Computed values

Compound; Space group; Case; Functional; Net spin on all the C atoms [electrons]; Net spin on all the F atoms [electrons]; Net spin on all the Si atoms [electrons]
4H-SiC; P63mc; F on C's site next to a vacancy of C, 4H polytype, charge 0, spin 1/2, on the quasi-cubic site of C and the quasi-cubic site of C, about C1 symmetry; DD-PBE0 on HSE06 geometries; 0.20; 0.10; 0.70